Task: estimate the LDA result for tetragonal Fe₂GeSbZr₂ in I4̄2d (collinear AFM, moments changing sign from one (001) plane to the next).
Answer: average DOS within approximately ±0.4 eV of the Fermi level 1.550 states/eV per atom and maximum spin magnetic moment on a single atom 0.991 Bohr magnetons

Q: What does SCAN+rVV10 give for ZnMoN2 in P3m1?
A: The average DOS within approximately ±0.4 eV of the Fermi level is 0.462 states/eV per atom.